Simulation summary

An ordered monolayer of the carboxylic acid C12H25NO2 (R-COOH → RCOO* + H*, R = 11-aminoundecyl, H* on a surface anion) on bare anatase TiO2(101) (3.45 molecules per nm², 2 per cell) was studied in rev-vdW-DF2 (remark: this kind of calculation missed its lab check; such tilts were far too large), where its mean tilt angle θ of the tails relative to the surface normal equals 50.5 degrees.
An ordered monolayer of the amine C4H11N (R-NH2 → RNH2*, R = butyl) on bare θ-TaN(0001), ending in Ta (5.38 molecules per nm², 2 per cell) was studied in rev-vdW-DF2 (remark: this kind of calculation missed its lab check; such tilts were far too large), where its mean tilt angle θ of the tails relative to the surface normal equals 24 degrees.